Computed values

Compound & Space group & Theory & Remark & Result \\
\hline
orthorhombic ZnSnN$_{2}$ & Pna2$_{1}$, #33 & HSE06 & - & κ$_{L}$ along a at 300 K (HSE06, BTE) 45.68 W m-1 K-1; κ$_{ph}$,b (300 K, HSE06 BTE) 44.07 W m-1 K-1; HSE06 lattice thermal conductivity κ$_{lat}$ in the c direction at 300 K from the phonon Boltzmann equation 47.72 W m-1 K-1; phonon MFP at 50% of cumulative κ$_{L}$ at 300 K from the HSE06 Boltzmann transport equation 259.1 nm; direction-averaged LTC in the isotopically pure limit at 300 K (phonon BTE at the HSE06 level) 52.75 W m-1 K-1; Γ$_{4ph}$/Γ$_{total}$ of heat-carrying modes (300 K, BTE, HSE06) 5.0 % \\
TmBiO$_{3}$ & R3c, #161 & PBE0 & 4f moments left out & total magnetic moment per atom 0.00 μ_B/atom \\